First-principles data

a calculation of effective masses (r2SCAN on HSE06's structure, without spin-orbit coupling) gives InAlO2 [I-42d] a lowest hole effective mass in any crystal direction of 0.52 m₀, a highest hole effective mass in any crystal direction of 2.72 m₀, an energy separation between the highest and second-highest valence bands at the VBM k-point of 1.52 eV, a minimum energy separation to the next conduction band for states near the CBM of 1.11 eV and a min[E_VB1(k) − E_VB2(k)] for the top two valence bands near the VBM (r2SCAN) of 1.15 eV.

DFT (r2SCAN) gives Lu2CBr2 [R-3m] a conduction-band effective mass of 0.50 m₀.